Computed values

* aqueous oxidation of the Si-Si bond of SiH2-SiH2 in the ring SiH2(SiH2)5 (a cluster model of amorphous silicon) by H2O2, 3 additional explicit water molecules, 1 M etchant, stepwise oxidation: ωB97M-V/C-PCM//B3LYP-D4 (remark: this method missed its lab check) Gibbs energy barrier at 25 °C (largest rise from the reactants or any minimum reached first) 140.1 kJ/mol, log10 of the Eyring rate per bond in s⁻¹ (25 °C, 1 mol/L of etchant) -11.7
* Ta–O bond cleavage in TaO(OH)2-OTaO(OH)2 (a cluster model of Ta2O5) by OH⁻ in aqueous solution, no additional explicit H2O molecules, 1 mol/L etchant, hydrolytic route: ωB97M-V/SMD//B3LYP-D4 (remark: this method missed its lab check; rough, as its top isn't a saddle; the metal has fewer neighbors than in many solids, so may react far more easily than its film; the metal may hold too few waters; with so few waters the barrier may be far off; ωB97M-V's barriers on metals are below measured ones; forms with a further bridge, which can be much lower, were left out) Gibbs energy barrier at 25 °C (largest rise from the reactants or any minimum reached first) 68.5 kJ/mol, log10 of the Eyring rate per bond in s⁻¹ (25 °C, 1 mol/L of etchant) 0.8